Crystal, Space group, Case, Functional, Remark, Result
W2MoGe2Si4, Fmm2, -, LDA, -, density of states within about 0.2 eV of the Fermi level 0.123 states/eV per atom
MgAlInSiO6, R3, -, AM05, -, mean electron mass 0.36 electron masses
BeMnO2, I-42d, -, HSE06, not the ground state, energy of formation -2.31 eV per atom
LaNiO6I, P312, -, r2SCAN+rVV10, -, volume 13.3 Å³ per atom
Cd3Dy, I4/mmm, uniaxial strain ε = +2.4% along [110], PBEsol, -, mean transverse strain -0.873 %
Co3Sn2, P4/mmm, constrained to the Co3Ga2 lattice, PBEsol, -, largest spin moment on one atom 1.372 μB
Sr2LuFeO6, Fm-3m, biaxially strained by -1% in the (001) plane, TM, not the ground state, largest spin moment on one atom 2.330 μB
AuCu3-type GdSn3, -, -, PBEsol, not the ground state, elastic constant C44 35.11 GPa; largest spin moment on one atom 6.861 μB; Poisson's ratio (Hill average) 0.338; longitudinal speed of sound in a polycrystal 3.346 km/s; transverse speed of sound in a polycrystal 1.655 km/s; elastic Debye temperature 188.9 K
Co2Pd2Fe, I4mm, -, HISS, -, density of states within about 0.2 eV of the Fermi level 0.378 states/eV per atom; spin polarisation near the Fermi level -52.85 %; largest spin moment on one atom 3.382 μB
KCoF3 (potassium cobalt trifluoride), P4/mmm, uniaxial strain ε = +1.5% along [001], HSE06, -, net moment 0.00 μB per atom
Pb3SnSe3Te, Amm2, biaxially strained by -3% in the (001) plane, r2SCAN, -, "energy relative to the unstrained cell 17.55 meV/atom; mean in-plane stress, positive in tension -3.196 GPa"
C22H18Cl2N2Pd, P-1, under 6 GPa, r2SCAN+D3(BJ), -, computed band gap 2.60 eV
Zn4S2SeTe, Pm, -, PET-OMAD-S (machine-learned potential), -, energy of formation -0.63 eV per atom
Be2Ge2P3As, C2, -, PBEsol, -, computed band gap 0.64 eV
HfZr2NbSe8, I4/mmm, -, MACE-MPA-0 (machine-learned potential), -, elastic constant C11 110.8 GPa; elastic constant C12 61.87 GPa; elastic constant C13 62.74 GPa; elastic constant C33 110.7 GPa; elastic constant C44 -1.31 GPa
Ag2CuSn, P3m1, -, PET-OMat-S (machine-learned potential), without LO-TO splitting, top optical phonon 180 cm⁻¹
Sr5Bi2OSe, P4/mmm, -, PBEsol, -, shear modulus (Hill average) 26.77 GPa; Young's modulus (Hill average) 66.08 GPa; elastic constant C11 84.13 GPa; elastic constant C12 19.64 GPa; elastic constant C13 20.96 GPa
PtAg15, P-6m2, -, HSE06, -, energy of formation 0.00 eV per atom
FePd4Co4, C2/m, -, PET-OMat-S (machine-learned potential), -, energy of formation 0.03 eV per atom
Ca3In2O6, I4/mmm, -, r2SCAN-L, -, onset of strong absorption (10 per μm) 4.009 eV; reflectance at 589 nm 14.46 %; refractive index at 589 nm 2.227; extinction coefficient at 589 nm 0.017; refractive index at 193 nm 2.272; extinction coefficient at 193 nm 1.240
TiTaCu5Pt, Pmm2, -3.6% biaxial strain in the (001) plane, WC, -, density of states within about 0.2 eV of the Fermi level 0.657 states/eV per atom
TiMoTaC3, C2/c, -, WC, doubtful: it includes the strain energy of another functional's geometry, energy relative to the Imm2 order -0.429 meV/atom
Hg2Zn3S3Te2, R3m, -, HSE06, -, energy of formation -0.52 eV per atom
Sr2FeAsO6, I4/m, "spin-polarized, FM", PBEsol, -, volume 11.4 Å³ per atom
Mg2Sc2O5, P6_3/mmc, uniaxial strain ε = -1.5% along [1-100], r2SCANh, -, computed smallest direct gap 4.847 eV
Ta3B2, P4/mbm, -1.5% biaxial strain in the (110) plane, PBEsol, -, volume 12.2 Å³ per atom
Fe4NiGa2, R-3m, biaxially strained by -0.75% in the (0001) plane, PBEsol, -, strain normal to the (0001) plane 0.457 %
Bi2S3 (bismuth trisulfide), Pccn, +2.4% biaxial (001) strain at constant perpendicular cell length, r2SCAN, -, mean distance to the nearest neighbour 2.585 Å; shortest distance from Bi to its first shell of neighbours 2.570 Å; longest distance from Bi to its first shell of neighbours 3.719 Å
CrRu2Rh6, C2/m, -1.2% biaxial strain in the (001) plane, r2SCAN, -, longest distance from Rh to its first shell of neighbours 2.803 Å; strain normal to the (001) plane 0.763 %
Na3PuO4, Fmmm, +3.6% biaxial strain in the (001) plane, HSE06, -, largest spin moment on one atom 3.483 μB
2H-WSSe, P6_3mc, -, LDA, -, volume 17.8 Å³ per atom
Re2S2SeTe, Pm, -, r2SCAN+rVV10, -, density of states within about 0.2 eV of the Fermi level 0.304 states/eV per atom